Computed values

When cubic Cs2MgSnCl6 (cesium magnesium tin chloride) [Fm-3m] is calculated with r²SCAN+rVV10, the ρ_calc is 3.51 g/cm^3, the decomposition energy (negative if stable) is 20 meV atom⁻¹ and the atomisation energy per atom is 3.49 eV atom⁻¹. When monoclinic PdGeS3 [C2/m] is calculated with rev-vdW-DF2, the calculated E_g is 1.06 eV. When orthorhombic SrAg intermetallic [Cmcm] (no spin) is calculated with DFT-r2SCAN, the formation enthalpy is -0.29 eV atom⁻¹. We ran a learned potential, Reuss's bound at 300 K, on a structure that the potential relaxed and DFT didn't on orthorhombic ScCoB4 (scandium cobalt boride) [Pbam] and found that its Reuss bulk modulus at 300 K from a machine-learning interatomic potential is 218.4 GPa. We ran PBEsol, Reuss's bound at 300 K on orthorhombic ScB2C2 [Pmc2_1] and found that its PBEsol Reuss bulk modulus K_R at 300 K is 167.6 GPa. We ran r²SCAN+rVV10 on monoclinic NaCu2Se2 (sodium copper selenide) [C2/m] and found that its net magnetization is 0.00 μ_B/atom. When cubic In3Te (indium telluride) [Pm-3m] is calculated with r²SCAN+rVV10, the formation enthalpy is -0.07 eV atom⁻¹. We ran r²SCAN+rVV10 on trigonal Dy4O3Cl6 [P-31m] and found that its ρ_calc is 5.30 g/cm^3 and its decomposition energy (negative if stable) is 24 meV atom⁻¹.